Computed values

triclinic C16H12N8Se2 (P-1, #2), at a pressure of 4.5 GPa; rVV10; theoretical bandgap: 1.67 eV
rhombohedral CaCl6In2Pb (R3, #146); HSE06 hybrid DFT; theoretical bandgap: 4.41 eV
YAu2Sn2 (P4/nmm); HSE06 hybrid DFT; theoretical bandgap: 0.00 eV
monoclinic Hf2S5Te3Zr2 (Pm, #6), -2.4% strain applied along the [001] axis; rev-vdW-DF2; theoretical bandgap: 0.00 eV